Calculated properties

Within ωB97M-V/SMD//B3LYP-D4, the reaction in which HF₂⁻, accompanied by NH₄⁺, splits the Si–N bond of the silicon nitride model fragment Si(NHSiH₃)(NH₂)₂-NHSiH₃ in an aqueous medium (with 3 extra water molecules treated explicitly, 1 mol L⁻¹ preassembled etchant, via an associative pathway) (remark: this method missed its lab check; probably overstates the barrier, as another protonated group would leave first; ωB97M-V's Si-N barriers are far below those from measured etch rates) is found to have a Gibbs energy barrier at 25 °C (largest rise from the reactants or any minimum reached first) of 46.2 kJ/mol and a log10 of the Eyring rate per bond in s⁻¹ (25 °C, 1 mol/L of preassociated etchant) of 4.7.
the Si–N bond-breaking reaction between OH⁻ and a cluster mimicking silicon nitride (SiF₃-N(SiH₃)₂) under aqueous conditions (no further explicit waters, etchant at 1 mol/L, associative path) was studied in ωB97M-V/SMD//B3LYP-D4 (remark: this method missed its lab check; with so few waters the barrier may be far off; ωB97M-V's Si-N barriers are far below those from measured etch rates), where its Gibbs energy barrier at 25 °C (largest rise from the reactants or any minimum reached first) equals 100.1 kJ/mol and its log10 of the Eyring rate per bond in s⁻¹ (25 °C, 1 mol/L of etchant) equals -4.7.